Calculated properties

We ran r²SCAN on O on C's site in 4H-SiC (space group P63mc) (4H polytype, charge +2, on the C site with 4 Si at 1.88 to 1.90 Å) (remark: such values missed their lab check; the frozen core may make Si's shifts 10 to 20% too large) and found that its average change in silicon 2p binding energy from its perfect-crystal value for 4 atoms 2.0 Å from the defect center (initial-state approximation) is 1.79 eV.
When substitutional Pd (Pd_{Si}) in diamond cubic Si (space group Fd-3m) (charge state 0) is calculated with r²SCAN (remark: such values missed their lab check; the ground state's spin is unsure; one k-point can split like atoms by about 0.3 eV; the frozen core may make Si's shifts 10 to 20% too large), the Si 2p binding energy shift from the defect-free crystal in the initial-state approximation, for one atom 2.3 Å from the defect centre (lower value of 2 site types at this distance) is -0.47 eV, the Si 2p BE shift vs. defect-free bulk in the initial-state approximation (single atom 2.3 Å from the defect centre, higher-valued of 2 environments at this distance) is -0.12 eV, the Si 2p binding energy shift from the defect-free crystal in the initial-state approximation, for one atom 2.4 Å from the defect centre (lower value of 2 site types at this distance) is 0.32 eV, the Si 2p BE shift vs. defect-free bulk in the initial-state approximation (single atom 2.4 Å from the defect centre, higher-valued of 2 environments at this distance) is 0.38 eV, the Si 2p binding energy shift from the defect-free crystal in the initial-state approximation, for one atom 3.6 Å from the defect centre (lower value of 2 site types at this distance) is 0.01 eV and the Si 2p BE shift vs. defect-free bulk in the initial-state approximation (single atom 3.6 Å from the defect centre, higher-valued of 2 environments at this distance) is 0.09 eV.
When a silicon–oxygen divacancy (V_{Si}–V_{O}) in alpha-quartz SiO2 (charge state 0) is calculated with r²SCAN (remark: such values missed their lab check; the pair came apart as it relaxed; the frozen core may make Si's shifts 10 to 20% too large), the initial-state Si 2p core-level shift ΔEB with respect to the perfect crystal for the atom at 5.7 Å from the defect centre is 0.47 eV.
We ran r²SCAN on the O–C complex (O_{i}–C_{N}) in β-Si3N4 (charge state -1, at the N site coordinated by 3 Si at 1.73–1.74 Å) (remark: such values missed their lab check; the frozen core may make Si's shifts 10 to 20% too large) and found that its initial-state Si 2p core-level binding energy shift relative to the pristine crystal, averaged over 2 atoms at 2.1 Å from the defect center (lower value of 2 inequivalent site types at that distance) is -1.09 eV, its Si 2p BE shift vs. defect-free bulk in the initial-state approximation (single atom 2.1 Å from the defect centre, higher-valued of 2 environments at this distance) is -0.76 eV, its initial-state Si 2p core-level shift ΔEB with respect to the perfect crystal for the atom at 2.2 Å from the defect centre is -0.51 eV and its initial-state Si 2p core-level shift ΔEB with respect to the perfect crystal for the atom at 3.9 Å from the defect centre is -0.66 eV.